Simulation summary

Compound & Symmetry & System & Theory & Remark & Result \\
\hline
(010) Pb$_2$FeBiO$_6$ surface & C2/m & 11.3 Å thick & DFT (r2SCAN) & not the ground state & net magnetic moment 0.3 μB/atom \\
RbKSb2S4 & C2, No. 5 & - & r2SCAN+D3(BJ) & - & mean electron effective mass 0.51 m_e \\